Calculated properties

* O-decorated (10-11) grain boundary of Ru (interstitial site no. 2): r2SCAN (our DFT code, on a learned potential's structure, mesh ang: 32) average segregation energy per defect -1.42 eV, grain boundary formation energy -1.12 J/m2
* Σ = 5 (210) copper grain boundary modeled in a 2-fold cell with sulfur segregated to the tight substitutional site: HSE06 (VASP, on a learned potential's structure, coarse mesh) average segregation energy per defect -0.91 eV, grain boundary formation energy 0.35 J/m2